At the DFT (r2SCAN) level, the scandium yttrium nitride ScYN<sub>2</sub> (No. 5) shows a heat of formation of -2.0 eV per atom. According to DFT (r2SCAN), the L10 NiFe (1 1 0) surface (No. 123) (8.7 Å thick) has a N(E) within ~0.2 eV of E<sub>F</sub> of 0.778 states/eV per atom, a degree of spin polarisation around E<sub>F</sub> of -64.71 % and a largest local spin magnetic moment μ<sub>spin</sub> of 3.220 μ_B. At the DFT-PBEsol level, the (001) surface of KH (Fm-3m) (16.8 Å film) shows a specific surface energy of 0.2 J/m². According to PBE+rVV10L, the (1 1 0) surface plane of niobium tungsten chromium phosphide NbW<sub>2</sub>CrP<sub>2</sub> (No. 99) (4.5 Å thick) (remark: doubtful) has a work function φ of 4.7 eV.